Calculated properties

Crystal; Space group; System; Method; Remark; Result
wurtzite AlN with Zn on 8.33% of the cation sites and Ti on 8.33% of the cation sites; -; (0001) film at +3% biaxial strain, one quasi-random Al40Zn4Ti4N48 cell; DFT (LDA); not checked against measurements; longitudinal wave velocity along the c axis at constant electric displacement 9.04 km s⁻¹
CsCl-type RhLu; -; crystal structure from r2SCAN; DFT-PBEsol; -; "ballistic conductance per unit area across the (001) plane 0.479 ×10¹⁵ S/m²; ballistic conductance per unit area across the (110) plane 0.517 ×10¹⁵ S/m²; ballistic conductance per unit area across the (111) plane 0.532 ×10¹⁵ S/m²"
bare, distorted (100) surface of cubic TaN; -; "C atom (bonded to 3 H and C; one of 2 alike) of intact adsorbed acetylacetone (enol), areal coverage of 0.65 per square nanometer"; PBEsol ΔSCF on r²SCAN+rVV10 geometries; "its lab check passed, but had no case like this; the thin slab distorts; the surface is metastable, as it has a lower form; the slab is probably too thin, so it may be 0.4 eV off; at best metastable, as a reacted form is lower"; C 1s binding energy (referenced to the Fermi level, calibrated to one measured line) 285.21 eV
OH-terminated amorphous Ta2O5 (4.7 OH nm⁻²); -; reaction O-H* + Hf(MeCp)2Me(OMe) → O-Hf(MeCp)2Me* + MeOH (Hf(MeCp)2Me(OMe) = methoxo(methyl)bis(methylcyclopentadienyl)hafnium), 1.27 nm² supercell; optB88-vdW//r²SCAN+rVV10; "not checked against measurements; one patch of a glass that a learned potential made; the slab has a lower form"; "energy of the adsorbed products relative to the separated reactants -1.45 eV; reaction energy from the separated reactants to the separated products -1.27 eV; energy of desorption of the volatile product 0.18 eV"
tetragonal titanium hydride; -; crystal structure from r2SCAN; DFT-HSE06; -; "a-axis ρ₀λ figure of merit in the constant-mean-free-path approximation 17.1 ×10⁻¹⁶ Ω m²; resistivity–mean free path product for transport along c, constant-λ approximation 15.1 ×10⁻¹⁶ Ω m²; resistivity × mean free path (constant MFP, based on direction-averaged conductivity) 16.4 ×10⁻¹⁶ Ω m²"
amorphous mixed oxide of indium, gallium and zinc in the atomic proportions 1:3:6; -; O atom (neighbours Ga at 1.84 Å (which has 4 O), Ga at 1.87 Å (5 O), Zn at 1.92 Å (4 O)), defect-free quenched configuration #4, spectral broadening 1 eV, measured ZnO peak used as the energy calibration standard; r²SCAN with half a core hole; "not checked against measurements; a learned potential made the glass"; X-ray absorption cross section at the single peak of the oxygen K edge 1.46 Mb
gold; Fm-3m; substitutional Hf; DFT-r2SCAN; -; "defect relaxation volume (216-site supercell) 2.6 Å³; nearest defect atom–Au distance 2.90 Å; Bader charge of the Hf defect atom 1.99 e"
isolated system of one neutral zinc atom and one neutral germanium atom; -; lowest-energy electronic state found; scalar-relativistic r²SCAN; -; "relative energy E_rel of the second-lowest vs. the lowest electronic configuration found at 1.1 Å 0.15 eV; relative energy E_rel of the second-lowest vs. the lowest electronic configuration found at 1.2 Å 0.58 eV; relative energy E_rel of the second-lowest vs. the lowest electronic configuration found at 1.3 Å 0.95 eV"